When AuTa4C3 in P63/mmc is calculated with r²SCAN, the enthalpy of formation is -0.59 eV/atom.